{"formula": "Sr2OsH6", "sg": "Fm-3m", "case": "La substituting for Sr, 1 in 8", "xc": "HSE", "calculated widest DOS gap near the Fermi level EF [eV]": 3.434, "calculated energy gap between occupied and unoccupied states [eV]": 0.000}
{"formula": "Pb2Se5", "sg": "P1, #1", "xc": "HSE", "calculated widest DOS gap near the Fermi level EF [eV]": 0.815, "calculated energy gap between occupied and unoccupied states [eV]": 0.815}
{"formula": "F6PdTl2", "sg": "Fm-3m, #225", "xc": "HSE", "calculated widest DOS gap near the Fermi level EF [eV]": 3.054, "calculated energy gap between occupied and unoccupied states [eV]": 3.054}
{"formula": "GaIrMgTi", "sg": "F-43m, #216", "case": "Ta_Ti, 1 in 16", "xc": "HSE", "calculated widest DOS gap near the Fermi level EF [eV]": 1.590, "calculated energy gap between occupied and unoccupied states [eV]": 0.000}
{"formula": "Cl6Na2SnSr", "sg": "R3, #146", "case": "neutral V_Na (site 1 of 2), 30-atom cell", "xc": "HISS", "calculated widest DOS gap near the Fermi level EF [eV]": 2.957, "calculated energy gap between occupied and unoccupied states [eV]": 1.312, "total spin magnetic moment of the cell [μ_B]": 1, "highest spin moment of any atom [μ_B]": 0.325}
{"formula": "HfZrS2Se2", "sg": "P21/m", "case": "neutral Hf vacancy, 24-atom cell", "xc": "r2SCANh", "calculated widest DOS gap near the Fermi level EF [eV]": 1.546, "calculated energy gap between occupied and unoccupied states [eV]": 1.546}
{"formula": "MgCd3S2Se2", "sg": "R3m", "xc": "DD-r2SCANH", "calculated widest DOS gap near the Fermi level EF [eV]": 2.375, "calculated energy gap between occupied and unoccupied states [eV]": 2.375}
{"formula": "Sc2In3Ga3N8", "sg": "Cm", "case": "neutral Sc vacancy (site 2 of 2), 32-atom cell", "xc": "HSE", "remark": "doubtful: the cell, or its vacuum, may be too small for this result", "calculated widest DOS gap near the Fermi level EF [eV]": 1.547, "calculated energy gap between occupied and unoccupied states [eV]": 1.547, "total spin magnetic moment of the cell [μ_B]": 1, "highest spin moment of any atom [μ_B]": 0.707}